Computed values

We ran PBEsol on TiMnAgS4 [Imma] and found that its volume is 18.3 Å³ per atom.

We ran MACE-MPA-0 (machine-learned potential) on PdCoSi2 [Pmc21] and found that its lowest optical phonon at the zone centre (negative if imaginary) is 95.95 cm⁻¹.

We ran PET-OMat-S (machine-learned potential) on In5Au3Co3Pd [P3m1] and found that its volume is 19.7 Å³ per atom.

When Al5Cu6W [Cmmm] is calculated with PET-MAD-S 1.6 (machine-learned potential), the formation energy is -0.07 eV per atom.